With optB88-vdW, we obtain for Ru substituting for Nb in layered LiNbO₂ (1 in every 8 substituted) (remark: doubtful: it includes the strain energy of another functional's geometry) a ΔE_sub of 5.24 eV. Calculations on Sb substituting for Ge in Zr₃TiVGe₃ (P3̄1m, No. 162) (1 in every 12 substituted) with HSE yield a ΔE_sub of 0.53 eV. With GGA-PBEsol, we obtain for Zn substituting for Ga (next to 4 As) in Ga₂Al₄As₅Sb (R3, No. 146) (1 in every 8 substituted) a ΔE_sub of 0.67 eV. With PET-MAD-S 1.6 (machine-learned potential), we obtain for Re substituting for Mo (12-fold site) in Mo₃Al₈ (C2/m, No. 12) (1 in every 9 substituted) a ΔE_sub of 0.65 eV. Calculations on As substituting for Ge in Sr3Ga2GeSi (C2) (1 in 5) with PET-OMAD-S (machine-learned potential) yield a ΔE_sub of -0.55 eV. With r²SCAN, we obtain for S substituting for Te in Sc₇Te (Cmcm, No. 63) (1 in every 4 substituted) a ΔE_sub of -1.02 eV. With PET-OMAD-S (machine-learned potential), we obtain for Zn substituting for Cd in CdGeN₂ (I4̄2d, No. 122) (1 in every 10 substituted) a ΔE_sub of -0.66 eV. With MACE-MPA-0 (machine-learned potential), we obtain for Bi substituting for S in Cu₃AsS₄ (I4̄2m, No. 121) (1 in every 16 substituted) a ΔE_sub of 0.89 eV. Calculations on Ga substituting for In in La2Pt2In (P4/mbm) (1 in 6) with PET-OMat-S (machine-learned potential) yield a ΔE_sub of 0.24 eV. Calculations on W substituting for Hf in HfNbNiGe₂ (C2/m, No. 12) (1 in every 6 substituted) with PET-OMAD-S (machine-learned potential) yield a ΔE_sub of 2.45 eV. With r2SCAN+SOC, we obtain for Al substituting for Ge (site 3 of 3) in Ge3Si (Pmma) (1 in 24) (remark: doubtful: it includes the strain energy of another functional's geometry) a ΔE_sub of 0.54 eV. With SevenNet-l3i5 (machine-learned potential), we obtain for Ga substituting for Zn in W₂Rh₉Zn (P4/mmm, No. 123) (1 in every 4 substituted) a ΔE_sub of -0.43 eV. Calculations on Co substituting for Pd in BaLaPd₂Ga₂ (P3̄m1, No. 164) (1 in every 8 substituted) with r²SCAN yield a ΔE_sub of 1.72 eV. Calculations on Ge substituting for As (site 1 of 4) in In₇GaAs₄Sb₄ (Pm, No. 6) (1 in every 8 substituted) with HSE (remark: doubtful: it includes the strain energy of another functional's geometry) yield a ΔE_sub of 1.10 eV. Calculations on Cu substituting for Zn (3-fold site) in Sr₂PdZn₅ (P2₁/m, No. 11) (1 in every 20 substituted) with MACE-MPA-0 (machine-learned potential) yield a ΔE_sub of 0.42 eV. With GGA-PBEsol, we obtain for Ca substituting for Ba in BaLaTi₂O₅ (P4/mmm, No. 123) (1 in every 4 substituted) a ΔE_sub of 0.54 eV.